Calculated properties

compound; case; method; remark; result
bilayer of H-MoSTe (S-Mo-Te from the bottom) on H-MoSTe (Te-Mo-S from the bottom) in AbA AbA stacking; bottom-up stacking notation, uppercase anions; rev-vdW-DF2; "not checked against measurements; sensitive to the choice of valence shells"; "stacking energy relative to AbA BcB 89.47 meV per unit cell; vertical distance between the nearest atomic planes of adjacent layers 3.585 Å"
bilayer of WSSe (Se-W-S from the bottom) on WSSe (S-W-Se from the bottom) midway between AbA BcB and AbA CaC stacking; -2% equibiaxial strain, bottom-up stacking notation, uppercase anions; HSE06-D3(BJ) on r2SCAN+rVV10 geometries; "not checked against measurements; sensitive to the layer spacing, which this method didn't relax"; stacking energy relative to AbA BcB 25.36 meV per unit cell